Computed values

When chalcostibite-type CuSbSe2 is calculated with HSE06, the calculated band-gap energy is 1.23 eV. Measurements on it find a band gap of 1.09 eV.

When Ag4VF7 in Cm is calculated with r2SCAN, the largest atomic spin magnetic moment is 1.870 μ_B.

When ordered Mg0.375Zn0.625S0.5Se0.5 in Pm, No. 6 (uniaxial strain ε = +0.75% along [010]) is calculated with PBEsol, the effective mass of electrons is 0.16 m_e.

When LiBaP in P-62m is calculated with PBE, the m_h* (harmonic average over directions) is 0.309 m_e.

We ran SevenNet-0 (machine-learned potential) on ordered Na0.5Li0.5SbF6 in R-3m, No. 166 and found that its ΔE_f is -2.50 eV/atom.

When PtCoOSe in R3m, No. 160 ((10-10)-plane biaxial strain: -3.6%) is calculated with PBE (remark: doubtful), the strain energy is 36.35 meV/atom.

We ran PBE on Sr3GeSe in P3m1, No. 156 and found that its length of lattice vector a is 4.990 Å, its c is 8.379 Å, its ρ_calc is 3.808 g/cc and its average distance from each atom to its closest neighbor is 3.127 Å.

When Ti3Ta3C4Si2 in P3m1, No. 156 ((0001)-plane biaxial strain: +1.6%) is calculated with r2SCAN, the density of states within about 0.4 eV of the Fermi energy is 0.355 states/eV per atom, the strain energy is 7.196 meV/atom and the avg. in-plane stress (+ = tension) is 5.622 GPa.